DFT results

[HSE06 on r²SCAN geometries] amorphous Ga-Zn oxide (Ga:Zn = 1:1), O atom (bonded to 1 Ga and 3 Zn; 3.46 Å from the defect) at interstitial H (charge -1; as H on metal; nearest metals Zn at 1.7 Å, Ga at 1.8 Å, Zn at 2.6 Å, Ga at 2.7 Å and Zn at 2.7 Å) (remark: such values missed their lab check; a learned potential made the glass; usually not the lowest form at this charge; the sign means little, as η is near 1): ¹⁷O C_Q = -2.97 MHz
[rev-vdW-DF2] β-phase Si3N4 (0001) surface with areal densities of 6.0 NH2/nm² and 6.0 NH/nm², band of the N-H stretch of weakly hydrogen-bonded NH bonded to two Si (one mode per cell) at the reacting site before the step N-HfCl3* + N2H4 → N-HfCl2(NHNH2)* + HCl (earlier: HfCl4 binds at N-H and loses Cl as HCl), lateral cell size 1.5 nm² (remark: not checked against measurements): absolute IR intensity A per cell (E-field perpendicular to the surface) = 11 km/mol
[hybrid DFT (HSE06)] O vacancy with added NH near the interface of Al2O3 on Al0.25Ga0.75N(0001), a-Al2O3/Al0.25Ga0.75N(0001) Ga-face, interface 1, 0.8 Å into the a-Al2O3 (remark: one site in one model): total spin magnetic moment (q = +2) = 0.00 Bohr magnetons
[RPBE on r²SCAN geometries] cubic RuTi in Pm-3m, Ge atom occupying a Ti lattice site (remark: not checked against measurements): defect formation energy of dissolved Ge, chemical potentials fixed by bulk Ge and bulk Ti = 0.47 eV
[DFT (r2SCAN)] W diffusion in the fcc Rh matrix, away from grain boundaries (remark: this method missed its lab check): activation enthalpy of diffusion, including any defect formation enthalpy = 4.17 eV
[LDA + Kubo-Greenwood on PBEsol geometries] orthorhombic TiSi2 in Fddd, random distribution of Ar on the Si sublattice, 6.2 defects per 100 lattice sites, i.e. 9% of the Si sublattice, static lattice, directionally averaged (remark: many defects may have changed form on relaxing): residual electrical resistivity = 142 μΩ·cm, ratio of residual resistivity ρ_0 to defect content = 23 μΩ cm per % of sites
[DFT (PBEsol)] orthorhombic ZrO2 in Pca21, polar orthorhombic, axes b < c < a, shear on the (001) plane along [100], other stress components relaxed (remark: not checked against measurements; the functionals may not fail in the same way): engineering shear strain at peak shear stress = 7.0 %
[DFT (PBEsol)] amorphous InGaZnO4 surface with 6.9 OH groups per nm², band of the O-H stretch of OH bonded to Al and In (one mode per cell) at the reacting site after the step O-H* + O-AlCl2* → (O)2AlCl* + HCl (earlier: AlCl3 monomer binds at O-H and loses Cl as HCl), lateral cell size 1.2 nm² (remark: one small patch, and a learned potential made the glass; other bonds also changed, which the equation doesn't show; the product may have lower forms): average length of the stretching bonds = 0.972 angstrom
[PBEsol ΔSCF on r²SCAN+rVV10 geometries] hydroxylated wurtzite ZnO(0001), with 5.6 bridging OH per nm², surface Zn atom (bonded to 4 O; 1.3 Å below the adsorbate-free surface's top heavy atom) beside intact adsorbed trisilylamine, coverage 0.92 per nm² (remark: its lab check passed, but had no case like this; the slab has an unscreened polarization field; the slab's own field lowers the top's lines by roughly 0.2 eV against the substrate's; its calibration, in a metal, may not carry over; at best metastable, as a reacted form is lower; a bond of the surface opens): E_B(Zn 2p3/2) (adsorbate-free surface E_vac = 0, calibrated to one experimental line) = 1024.29 eV
[harmonic transition-state theory on optB88-vdW//rev-vdW-DF2] N2O* decomposition to N2* + O* over Mo(110) in the presence of coadsorbed ethylcyclopentadienyl (EtCp) at 2.3 nm⁻², simulation cell of 1.75 nm² in the surface plane (remark: the same calculation in rev-vdW-DF2 missed its lab check on clean surfaces' barriers; an adsorbed state may be short-lived; it may split as it lands): log10 of the forward rate constant in s⁻¹ at 200 °C = 13.0, log10 of the forward rate constant in s⁻¹ at 300 °C = 13.0, log10 of the forward rate constant in s⁻¹ at 400 °C = 13.0
[r²SCAN-D4/SMD//B3LYP-D4] Si-N bond breaking by H3PO4(aq) in SiCN modeled as a SiF3-N(CH3)SiH3 cluster, plus 3 explicit H2O, etchant conc. 1 M, proceeding associatively (remark: this method missed its lab check; rough, as its top isn't a saddle; ωB97M-V's Si-N barriers are far below those from measured etch rates): activation free energy at 25 °C (largest rise from the reactants or any earlier minimum) = 42.9 kJ mol⁻¹, decadic logarithm of the Eyring–Polanyi rate per bond in s⁻¹ at 25 °C with etchant at 1 mol dm⁻³ = 5.3
[HSE06 ΔSCF] a-SiO2 on a-InGaZnO4, Si atom (bonded to 4 O at 1.61 to 1.67 Å; 4.1 Å from the defect's centre; 1.2 Å into the amorphous SiO2 from the interface) at an O vacancy with added N (charge +5; 0.9 Å into the amorphous InGaZnO4 from the interface) in a stack (remark: atoms' shifts narrowly missed their lab check; one small model of the interface; includes a wider rearrangement of the stack; an unsure alignment; atoms move off their sites; the frozen core made Si's shifts 12% too large in test molecules): Si 2p core-level shift relative to the same atom in the defect-free structure = 1.45 eV